{"formula": "gaseous Bi(vinyl)", "case": "name: vinylbismuth", "xc": "G0W0@ωB97X-D3(BJ)//ωB97X-D3(BJ)", "remark": "not checked against measurements", "ionization energy of occupied level 1, counted from the highest, degenerate levels grouped [eV]": 7.8, "ionization energy of occupied level 2, counted from the highest, degenerate levels grouped [eV]": 8.1, "ionization energy of occupied level 3, counted from the highest, degenerate levels grouped [eV]": 9.9, "ionization energy of occupied level 4, counted from the highest, degenerate levels grouped [eV]": 10.2, "ionization energy of occupied level 5, counted from the highest, degenerate levels grouped [eV]": 10.6, "ionization energy of occupied level 6, counted from the highest, degenerate levels grouped [eV]": 13.9}
{"formula": "gaseous BMe(PH3)", "case": "name: methyl(phosphine)boron", "xc": "G0W0@ωB97X-D3(BJ)//ωB97X-D3(BJ)", "remark": "not checked against measurements; a ground state's spin is unsure", "ionization energy of occupied level 1, counted from the highest, degenerate levels grouped [eV]": 6.8, "ionization energy of occupied level 2, counted from the highest, degenerate levels grouped [eV]": 7.4, "ionization energy of occupied level 3, counted from the highest, degenerate levels grouped [eV]": 11.9, "ionization energy of occupied level 4, counted from the highest, degenerate levels grouped [eV]": 12.3, "ionization energy of occupied level 5, counted from the highest, degenerate levels grouped [eV]": 13.6, "ionization energy of occupied level 6, counted from the highest, degenerate levels grouped [eV]": 13.9}
{"formula": "gaseous Rh(hfac)(C2H4)", "case": "name: (ethylene)(hexafluoroacetylacetonato)rhodium", "xc": "G0W0@ωB97X-D3(BJ)//ωB97X-D3(BJ)", "remark": "not checked against measurements", "ionization energy of occupied level 1, counted from the highest, degenerate levels grouped [eV]": 8.1, "ionization energy of occupied level 2, counted from the highest, degenerate levels grouped [eV]": 8.5, "ionization energy of occupied level 3, counted from the highest, degenerate levels grouped [eV]": 9.2, "ionization energy of occupied level 4, counted from the highest, degenerate levels grouped [eV]": 9.2, "ionization energy of occupied level 5, counted from the highest, degenerate levels grouped [eV]": 10.1, "ionization energy of occupied level 6, counted from the highest, degenerate levels grouped [eV]": 10.9}
{"formula": "gaseous MoO2H", "case": "name: hydridodioxomolybdenum", "xc": "G0W0@ωB97X-D3(BJ)//ωB97X-D3(BJ)", "remark": "not checked against measurements", "ionization energy of occupied level 1, counted from the highest, degenerate levels grouped [eV]": 9.2, "ionization energy of occupied level 2, counted from the highest, degenerate levels grouped [eV]": 11.7, "ionization energy of occupied level 3, counted from the highest, degenerate levels grouped [eV]": 11.9, "ionization energy of occupied level 4, counted from the highest, degenerate levels grouped [eV]": 12.7, "ionization energy of occupied level 5, counted from the highest, degenerate levels grouped [eV]": 13.1, "ionization energy of occupied level 6, counted from the highest, degenerate levels grouped [eV]": 13.3}